First-principles data

compound  functional  remark  result
formation of C2H6* and Zn* from Zn(C2H5)* and H* on Rh(111)  harmonic transition-state theory on optB88-vdW//rev-vdW-DF2  the same calculation in rev-vdW-DF2 missed its lab check on barriers; a lower path, on which other bonds change too, may exist  log10 of the forward rate constant in s⁻¹ (200 °C, per site at unit coverages) 0.3; log10 of the forward rate constant in s⁻¹ (300 °C, per site at unit coverages) 2.4; log10 of the forward rate constant in s⁻¹ (400 °C, per site at unit coverages) 4.0; log10 of the backward rate constant in s⁻¹ (300 °C, per site at unit coverages) 0.7
Zn(C2H5)2Cl* + RuCl3* → Ru(C2H5)Cl3* + Zn(C2H5)Cl* on Ru(0001)  harmonic transition-state theory on optB88-vdW//rev-vdW-DF2  the same calculation in rev-vdW-DF2 missed its lab check on barriers; only an estimate, as no saddle converged; a reactant or product has no intact minimum  log10 of the forward rate constant in s⁻¹ (200 °C, per site at unit coverages) 11.7; log10 of the forward rate constant in s⁻¹ (300 °C, per site at unit coverages) 11.9; log10 of the forward rate constant in s⁻¹ (400 °C, per site at unit coverages) 12.0
CHCHCHC* → CCHCHC* + H* on Mo(110)  harmonic transition-state theory on r2SCAN+rVV10//rev-vdW-DF2  the same calculation in rev-vdW-DF2 missed its lab check on barriers  log10 of the forward rate constant in s⁻¹ (200 °C) 7.4; log10 of the forward rate constant in s⁻¹ (300 °C) 8.4; log10 of the forward rate constant in s⁻¹ (400 °C) 9.2; log10 of the backward rate constant in s⁻¹ (300 °C, per site at unit coverages) 4.2
CH2CHC* → CHCHC* + H* on Ir(111)  harmonic transition-state theory on r2SCAN+rVV10//rev-vdW-DF2  the same calculation in rev-vdW-DF2 missed its lab check on barriers  log10 of the forward rate constant in s⁻¹ (200 °C) 7.6; log10 of the forward rate constant in s⁻¹ (300 °C) 8.6; log10 of the forward rate constant in s⁻¹ (400 °C) 9.3; log10 of the backward rate constant in s⁻¹ (300 °C, per site at unit coverages) 7.4